First-principles data

formula	space group	case	method	remark	result
Fd-3m Ge with [Sn_Ge] = 1.4×10²¹ cm⁻³ (3.12% of lattice sites)	-	periodic arrangement of neutral dopant atoms, undoped bulk r2SCAN cell dimensions, without spin-orbit coupling, E_CBM evaluated at L	LAK on r2SCAN geometries	not checked against measurements	energy of the conduction valley at Γ relative to the band edge (undoped host) 0.032 eV; change on doping in the energy of the conduction valley at Γ relative to the band edge 0.011 eV; energy of the conduction valley at 0.81 of the way from Γ to X relative to the band edge (undoped host) 0.301 eV; change on doping in the energy of the conduction valley at 0.81 of the way from Γ to X relative to the band edge -0.032 eV
Al₃Zr₄	P6/mmm, #191	V_Zr-V_Al divacancy	RPBE	not checked against measurements	binding energy (positive if they attract) (Al vacancy and Zr vacancy) 0.15 eV
amorphous In-Ga-Zn oxide (In:Ga:Zn = 2:1:2)	-	In atom (neighbours O at 2.10, 2.12, 2.20, 2.21, 2.24 and 2.35 Å; nearest metal In at 3.14 Å; 2.74 Å from the defect) at interstitial H (charge +1; as a hydroxyl; nearest metals In at 2.5 Å, Ga at 2.7 Å, In at 2.7 Å, In at 2.9 Å and Ga at 2.9 Å)	HSE06 ΔSCF on r2SCAN geometries	not checked against measurements; a learned potential made the glass; without the cell's charged background, about 0.2 eV higher per unit of positive charge	core-level In 3d binding-energy shift (relative to its element's mean in the defect-free film) 0.19 eV
c-silicon	-	carbon–carbon complex (C_Si–Cᵢ), charge -1, spin 1/2, about C2v symmetry, nucleus: Si with 4 Si at 2.34 to 2.36 Å, 3.43 Å from the atom with the most spin, mean of 4 alike	HSE	-	net spin on the atom (in its Voronoi cell) 0.026 electrons; net s spin on the atom (in its PAW sphere) 0.004 electrons; net p spin on the atom (in its PAW sphere) 0.009 electrons
one Ga atom on free-standing graphene with a single C vacancy whose 3 rim atoms are replaced by N	-	-	rev-vdW-DF2 on r2SCAN+rVV10 geometries	the same calculation in r2SCAN+rVV10 missed its lab check	binding energy (at its deepest site, against the free atom, positive if bound) 4.28 eV; energy relative to the free atom (at the transition state for passing through) -0.92 eV; energy relative to an adatom on the pristine sheet (at its deepest site) -3.27 eV; energy relative to an adatom on the pristine sheet (at the transition state for passing through) 0.09 eV
amorphous HfO₂ surface with OH at an areal density of 6.7 nm⁻²	-	C atom (in CHO2; bonded to H and 2 O) of reacted HCOOH (split into CHO2 (on Hf) and H (on O)), coverage 0.84 × 10¹⁴ cm⁻²	r2SCAN on r2SCAN+rVV10 geometries	one small patch, and a learned potential made the glass; other products may be lower; less sure, as electrons probably drifted into a level that the hole pulls down	Bader charge of C (with the core hole, counting its charge) 0.51 e; adsorbate's gain of Bader electrons with the core hole (which overstates the charge transfer) 0.29
4-layer stack of H-MoTe2 in AbA BcB CbC BcB stacking	-	stacking sequence read from the bottom up, capital letters denote anions	DFT-LDA	not checked against measurements	lattice constant (fixed at the lone layer's) 3.465 Å; electrostatic potential step (vacuum above minus below) -70.0 mV; out-of-plane 2D polarization (positive upward) -0.620 pC/m
bare Mo(110) slab	-	C atom (bonded to H and 2 C, and to 3 Mo of the surface) of intact adsorbed CoCp2, coverage 0.89 × 10¹⁴ cm⁻²	r2SCAN ΔSCF on r2SCAN+rVV10 geometries	not checked against measurements; partly dissociated, with a bond stretched by over 18%	core-level C 1s binding-energy shift (relative to C bonded to 4 H in gaseous CH4, after adding the adsorbate-free surface's work function) -1.84 eV; initial-state part of the C 1s shift (relative to C bonded to 4 H in gaseous CH4, after adding the adsorbate-free surface's work function) 2.52 eV; final-state (screening) part of the C 1s shift (relative to C bonded to 4 H in gaseous CH4, after adding the adsorbate-free surface's work function) -4.36 eV
a-SiO₂ slab with 4.1 surface OH per nm²	-	butylphosphonic acid adsorbed, surface cell area 1.45 nm², p = 10 Pa	transition-state theory on optB88-vdW//r2SCAN+rVV10	not checked against measurements; one patch of a glass that a learned potential made; the slab has a lower form	log10 of the equilibrium fractional coverage by the intact molecule, ignoring reactions (250 °C) -0.6
amorphous WO3 with 4.1 OH per nm² (a model of tungsten's native oxide)	-	reaction O-H* + MoO2Cl2 → O-MoO2Cl* + HCl, 1.46 nm² cell	rev-vdW-DF2//r2SCAN+rVV10	not checked against measurements; one patch of a glass that a learned potential made	reaction energy (from the separated reactants to the separated products, with the surface annealed) -0.02 eV
amorphous mixed oxide of indium, gallium and zinc in the atomic proportions 2:1:3	-	O atom (of a hydroxyl; neighbours Zn at 1.98 Å (which has 4 O), In at 2.16 Å (5 O), Zn at 2.33 Å (4 O); H at 1.014 Å; 1.01 Å from the defect) at an O vacancy holding two H (charge +2; as one H on metal and a hydroxyl; the missing O was bonded to 1 In and 2 Zn; nearest metals Zn at 1.9 Å, In at 2.2 Å, Zn at 2.4 Å, In at 3.1 Å and Zn at 3.6 Å)	r2SCAN ΔSCF	a learned potential made the glass; without the cell's charged background, about 0.2 eV higher per unit of positive charge	core-level O 1s binding-energy shift (relative to its element's mean in the defect-free film) 1.14 eV
fluorinated wurtzite ZnO (101̄0) surface with an F coverage of 11.9 nm⁻²	-	reaction Zn* + F* + iPrOH(g) → Zn(OiPr)* + HF(g) at a top Zn atom (originally bonded to 4 F and 1 O), 1.34 nm² supercell	r2SCAN+rVV10	not checked against measurements; the surface is metastable, as it has a lower form	reaction energy of the ligand's uptake -0.30 eV